DFT results

[r²SCAN+rVV10] amorphous SiO2 with a surface OH density of 4.1 nm⁻², band of the bend of OH bonded to Si (mixed with the Si-O stretch of OH bonded to Si; motion of the slab's own bonds; the 3rd highest in wavenumber of 3 such; one mode per cell) at the reacting site before the step (O)2Hf(NEtMe)2* + H2O → (O)2Hf(NEtMe)(OH)* + HNEtMe (earlier: Hf(NEtMe)4 binds at O-H and loses NEtMe as HNEtMe, then the grafted group loses NEtMe as HNEtMe to another O-H), 1.5 nm² cell (remark: not checked against measurements; one small patch, and a learned potential made the glass; less sure, as it couples to atoms that were held): infrared band strength per cell for out-of-plane polarisation = 5.2 km/mol
[PBEsol] Si(100)-(2×1), with one H on each dimer atom, band of the skeletal bend at CH bonded to two C and Si (mixed with the Si-C stretch of CH bonded to two C and Si; bend of CH bonded to two C; the lower in wavenumber of 2 such; one mode per cell) at the reacting site after the step Si-H* + CoCp2 → Si-C5H5* + CoH(C5H5), 1.2 nm² cell (remark: not checked against measurements; the product may have lower forms; rough, from few k-points): IIR per cell (in-plane, x + y) = 32 km/mol
[PBEsol] HfO2(-111) (monoclinic, hydroxylated, terminal OH 2.3/nm², bridging OH 2.3/nm²), band of the umbrella of CH3 bonded to C (one mode per cell) at the reacting site after the step O-H* + ZnEt2 → O-ZnEt* + C2H6, 1.3 nm² cell (remark: not checked against measurements; the product may have lower forms): infrared band strength per cell for out-of-plane polarisation = 0.5 km/mol
[PBEsol] β-Si3N4(0001) with 6.0 NH2 and 6.0 NH per nm², band of the antisymmetric Si-N stretch of N bonded to Hf and three Si (mixed with the skeletal bend at Si bonded to four N; the higher in wavenumber of 2 such; 4 modes per cell) at the reacting site after the step N-Hf(NH2)(NMe2)2* + NH3 → N-Hf(NH2)2(NMe2)* + HNMe2 (earlier: Hf(NMe2)4 binds at N-H and loses NMe2 as HNMe2, then NH3 replaces the grafted group's NMe2 with NH2, releasing HNMe2), 1.5 nm² cell (remark: not checked against measurements; another conformer than in r2SCAN+rVV10; the product may have lower forms; rough, from few k-points): IIR per cell (in-plane, x + y) = 1600 km/mol